third transition state in the aqueous cleavage of the Si-Ge bond of SiH(GeH3)F-GeH3 (a cluster model of SiGe) by water, 3 further explicit waters, in pure water, associative path; at this point: H transfer | B3LYP-D4/C-PCM | Si–Ge distance to the leaving group: 4.506 Å | absolute value of the imaginary frequency: 703 cm-1
second intermediate in the aqueous cleavage of the Si-Ge bond of SiH2(GeH3)-GeH3 (a cluster model of SiGe) by F⁻, 3 further explicit waters, etchant at 1 mol/L, associative path; at this point: with the bond broken and a new group on the center | B3LYP-D4/C-PCM | Si–Ge distance to the leaving group: 3.613 Å | Si-F bond length (entering group): 1.680 Å | ∠(new bond, bond to LG): 166 °
first transition state for hydrolysis of the Si-Ge bond of the SiGe cluster model SiHF$_2$-GeH$_3$ in aqueous solution, 3 further explicit waters, in pure water, associative path; at this point: Si-O forms and 2 H transfers | B3LYP-D4/C-PCM | Si–Ge distance to the leaving group: 2.405 Å | absolute value of the imaginary frequency: 514 cm-1 | r(Si–O, forming): 1.819 Å | ∠(forming bond, bond to LG): 90 °
3rd TS of Si-Ge scission in SiGe wet etching (etchant HF, water solvent, cluster model SiF$_3$-GeH$_3$), 3 further explicit waters, etchant at 1 mol/L, associative path; at this point: Si-O forms and 2 H transfers | B3LYP-D4/C-PCM | Si–Ge distance to the leaving group: 3.990 Å | absolute value of the imaginary frequency: 522 cm-1
the third transition state in the aqueous oxidation of the Si-Ge bond of SiH(OH)2-GeH3 (a cluster model of SiGe) by H2O2, 3 further explicit waters, etchant at 1 mol/L, multistep oxidation; at this point: Ge-O forms, Si-Ge breaks, O-O breaks and H transfer | B3LYP-D4/C-PCM | Si–Ge distance to the leaving group: 2.533 Å | absolute value of the imaginary frequency: 494 cm-1
second intermediate of Si-Ge bond breaking in the aqueous etching of SiGe by NH$_3$ (modeled with the Si(GeH$_3$)(OH)$_2$-GeH$_3$ cluster), 3 further explicit waters, etchant at 1 mol/L, associative path; at this point: with the bond broken and a new group on the center | B3LYP-D4/C-PCM | Si–Ge distance to the leaving group: 4.723 Å | Si-N bond length (entering group): 1.853 Å | ∠(new bond, bond to LG): 49 °
first intermediate species in the mechanism by which OH⁻ splits the Si–Ge linkage of SiH$_2$(GeH$_3$)–GeH$_3$ (a molecular cluster model of SiGe) in water, 3 further explicit waters, etchant at 1 mol/L, associative path; at this point: adduct | B3LYP-D4/C-PCM | Si–Ge distance to the leaving group: 2.681 Å | Si-O bond length (entering group): 1.817 Å | ∠(new bond, bond to LG): 179 °
second transition state in the aqueous oxidation of the Si-Ge bond of Si(GeH3)(OH)2-GeH3 (a cluster model of SiGe) by peracetic acid, 3 further explicit waters, etchant at 1 mol/L, multistep oxidation; at this point: Ge-O forms, Si-Ge breaks and O-O breaks | B3LYP-D4/C-PCM | Si–Ge distance to the leaving group: 2.471 Å | absolute value of the imaginary frequency: 202 cm-1
second intermediate in the aqueous cleavage of the Si-Ge bond of SiH2(GeH3)-GeH3 (a cluster model of SiGe) by HF with acetic acid, 3 further explicit waters, etchant at 1 mol/L, its parts already together, associative path; at this point: with the bond broken and a new group on the center | B3LYP-D4/C-PCM | Si–Ge distance to the leaving group: 3.603 Å | Si-F bond length (entering group): 1.660 Å | ∠(new bond, bond to LG): 160 °
first intermediate in the cleavage of the Si–Ge bond of the SiGe cluster model Si(GeH$_3$)$_2$(OH)-GeH$_3$ by HF in aqueous solution, 3 further explicit waters, etchant at 1 mol/L, associative path; at this point: adduct | B3LYP-D4/C-PCM | Si–Ge distance to the leaving group: 2.518 Å | Si-F bond length (entering group): 1.839 Å | ∠(new bond, bond to LG): 174 °
transition state in the aqueous oxidation of the Si-Ge bond of SiH2(GeH3)-GeH3 (a cluster model of SiGe) by H2SO5, 3 further explicit waters, etchant at 1 mol/L, its parts already together, one-step oxidation; at this point: Si-O forms, Ge-O forms, Si-Ge breaks, O-O breaks and 2 H transfers | B3LYP-D4/C-PCM | Si–Ge distance to the leaving group: 2.490 Å | absolute value of the imaginary frequency: 573 cm-1 | r(Si–O, forming): 2.071 Å | ∠(forming bond, bond to LG): 72 °
Si(GeH$_3$)$_3$-GeH$_3$(aq), before any attack on the bond shown by the dash | B3LYP-D4/C-PCM | Si–Ge distance to the leaving group: 2.390 Å